{"compound": "As2Te2Se", "space_group": "R-3m, rhombohedral", "method": "rev-vdW-DF2", "net magnetic moment μ [μ_B/atom]": 0.00}